DFT results

At the PBE level, InNaCs$_4$Te$_4$ [I222] shows a calculated min. direct gap of 1.90 eV.

According to r²SCAN, Tc$_2$CoO$_8$ [C2/c] has a crystal density of 3.97 g/cm3, an energy above the convex hull of competing phases of 11 meV/atom and a cohesive energy of 5.08 eV atom⁻¹.

At the PBE level, ZnB2O4 [P2_12_12, orthorhombic] shows a magnetic moment of 0.00 Bohr magnetons per atom.

At the r²SCAN+U level, rhombohedral FeF$_3$ shows a ferromagnetic stabilization energy at fixed geometry of -141.8 meV per magnetic atom, a change in ferromagnetic stabilization energy per 1% increase in volume of -1.84 meV per magnetic atom, a ratio of local moment magnitudes in the ferromagnetic state to those in the antiferromagnetic state of 1.01, a volume expansion with ferromagnetically aligned spins relative to antiferromagnetically aligned spins of -2.89 %, a relative reduction in E$_{FM}$ − E$_{AFM}$ at ΔV/V = +1% of -1.3 % and an energy of the ferromagnetic state relative to the antiferromagnetic state at the same geometry of 142 meV per magnetic atom.

According to PBE, NiHfB$_2$O$_6$ [R$\bar{3}$] has a calculated min. direct gap of 1.79 eV.

According to r²SCAN+rVV10, AlSi$_2$O$_6$H [P$\bar{1}$] has a calculated band-gap energy of 6.36 eV.

At the PBE+U level, FeCl$_3$ [R$\bar{3}$] shows a calculated band-gap energy of 1.85 eV.

At the r²SCAN level, LaBeAl3 [I4mm] shows a magnetic moment of 0.00 Bohr magnetons per atom.

At the r²SCAN level, B$_3$O$_4$F [Pca2$_1$] shows a crystal density of 2.91 g/cm3, an energy above the convex hull of competing phases of 7 meV/atom and a cohesive energy of 6.47 eV atom⁻¹.

According to r²SCAN+U, FeCs$_3$F$_5$ [C2/m] has a max. atomic moment of 3.44 μ_B, a saturation magnetisation μ_0M_s of 0.00 T and an energy advantage of parallel spin alignment over the best alternative arrangement of -5 meV per magnetic atom.

At the r²SCAN level, PdBaGe$_3$ [I4mm] shows an E$_f$ of -0.58 eV atom⁻¹.

At the PBE level, YCo2B6 [Immm] shows a crystal density of 5.66 g/cm3, an energy above the convex hull of competing phases of 34 meV/atom, a cohesive energy of 6.22 eV atom⁻¹ and a DOS(E$_F$) of 0.30 per eV per atom.

According to r²SCAN, BeIr$_4$Zr [I4/mmm] has a magnetic moment of 0.00 Bohr magnetons per atom.

According to r²SCAN+rVV10, Hf$_2$LuNaO$_6$ [Pmn2$_1$] has a crystal density of 8.86 g/cm3, an energy above the convex hull of competing phases of 20 meV/atom and a cohesive energy of 7.19 eV atom⁻¹.

At the r²SCAN level, BeLiSb [F$\bar{4}$3m] shows an E$_f$ of -0.34 eV atom⁻¹.

According to G0W0 with the Wannier-Mott model (from r²SCAN), Li$_2$KP [Pmmn] (remark: with the Wannier-Mott model standing in for that equation) has a calculated G0W0+BSE optical gap of 2.10 eV.